Calculated properties

formula; system; functional; remark; base-10 logarithm of the gas permeability of that cell in mol/(m·s·Pa) at 25 °C in the dilute limit; base-10 logarithm of the gas permeability of that cell in mol/(m·s·Pa) at 200 °C in the dilute limit; base-10 logarithm of the gas permeability of that cell in mol/(m·s·Pa) at 400 °C in the dilute limit; base-10 logarithm of the gas permeability of that cell in mol/(m·s·Pa) at 900 °C in the dilute limit
compacted amorphous SiO2; one Ar atom, in the ring of 8 Si and 8 O forming one cell's limiting constriction, whose centre lies 1.9 Å from the nearest atom of the undistorted network, shortest contact 2.49 Å for Ar···O; transition-state theory on r2SCAN+rVV10; "not checked against measurements; the glass is a bond-switching model; uncertain by an order of magnitude or more; a real film may be far more permeable"; -41.0; -31.1; -26.1; -21.0